## BeHgSi2As4 (space group I-4)
HSEsol results
ΔH_f: -0.16 eV atom⁻¹

## Sc₂O₂S (space group P3̄m1)
HSE06 hybrid DFT results
ΔH_f: -3.22 eV atom⁻¹
lab value: Sc2O2S (hexagonal, P63/mmc): formation enthalpy -1828 kJ/mol, or -3.789 eV/atom (298 K)

## lithium hafnium sulfide LiHfS₂ (space group Fd3̄m)
r2SCAN meta-GGA results
ΔH_f: -1.68 eV atom⁻¹

## LiCa2AlC2 (space group Ibam)
r2SCAN meta-GGA results
ΔH_f: -0.01 eV atom⁻¹

## Sr₂PtInGaAs₃ (space group P3m1)
r2SCAN meta-GGA results
ΔH_f: -0.90 eV atom⁻¹

## iridium osmium telluride IrOs₂Te₆ (space group Pnma)
r2SCAN meta-GGA results
ΔH_f: -0.21 eV atom⁻¹

## CdIn₂Sn intermetallic (space group P4/mmm)
r²SCAN+rVV10 results
ΔH_f: 0.07 eV atom⁻¹

## Nb₅SiBi₂ (space group I4/mcm)
r2SCAN meta-GGA results
ΔH_f: -0.13 eV atom⁻¹